crystal & case & functional & result \\
\hline
gaseous TiFCl3 & name: trichlorofluorotitanium & ωB97X-D3(BJ) & Ti–F interatomic distance 1.732 Å; center-to-ligand Ti-Cl separation 2.162 Å; θ(Cl–Ti–Cl) 110 degrees; Cl-Ti-F bond angle 109 degrees \\
gaseous TiFCl2⁻ & triplet, anion of: dichlorofluorotitanium & ωB97X-D3(BJ) & Ti–F interatomic distance 1.853 Å; center-to-ligand Ti-Cl separation 2.361 Å; θ(Cl–Ti–Cl) 115 degrees; Cl-Ti-F bond angle 123 degrees \\
post-reaction complex for the gas-phase ligand metathesis AlF3 + TiCl4 → AlClF2 + TiCl3F & spin-zero state & ωB97X-D3(BJ) & Ti–F separation for the bond created by the reaction 1.98 Å; Mayer bond order of the Ti–F bond formed in the reaction 0.41 \\
gaseous TiF(OH)2⁺ & singlet, cation of: fluorodihydroxotitanium & ωB97X-D3(BJ) & Ti–F interatomic distance 1.719 Å; center-to-ligand Ti-O separation 1.712 Å; F-Ti-O bond angle 114 degrees; θ(O–Ti–O) 116 degrees \\
the reactant complex of the gas-phase protolysis TiF4 + (CH3)3CNH2 → Ti((CH3)3CNH)F3 + HF & singlet & ωB97X-D3(BJ) & Ti–F distance (bond broken in the reaction) 1.77 Å; titanium-fluorine bond order from Mayer analysis for the bond that the reaction breaks 0.92; H–N distance (bond broken in the reaction) 1.02 Å; hydrogen-nitrogen bond order from Mayer analysis for the bond that the reaction breaks 0.96; Ti–N separation for the bond created by the reaction 2.31 Å; Mayer bond order of the Ti–N bond formed in the reaction 0.39 \\
gaseous TiF(OH)⁻ & doublet, anion of: fluoro(hydroxo)titanium & ωB97X-D3(BJ) & Ti–F interatomic distance 1.864 Å; Ti–O interatomic distance 1.848 Å; F-Ti-O bond angle 177 degrees \\
the gas-phase ligand exchange TiF4 + BCl3 → TiClF3 + BCl2F & - & ωB97X-D3(BJ) & internuclear separation of the reacting Ti–F bond in the first reactant 1.74 Å; Mayer bond order of the reacting Ti-F bond in the first reactant 0.98; atomic charge of Ti in the first reactant from Hirshfeld population analysis 0.84 e; reacting B-Cl bond distance in reactant 2 1.74 Å; Mayer's bond order for the reacting boron-chlorine bond in the second-listed reactant 1.33; Hirshfeld charge on B in the second reactant 0.16 e \\
gaseous TiFCl2⁺ & singlet, cation of: dichlorofluorotitanium & ωB97X-D3(BJ) & Ti–F interatomic distance 1.696 Å; center-to-ligand Ti-Cl separation 2.094 Å; θ(Cl–Ti–Cl) 113 degrees; Cl-Ti-F bond angle 113 degrees \\